hybrid DFT (HSE06) gives monoclinic TiBr3Cl in C2 (remark: doubtful: it includes the strain energy of another functional's geometry) an energy of mixing from TiCl4 and TiBr4 in the C2/c structure of 2.696 meV/atom.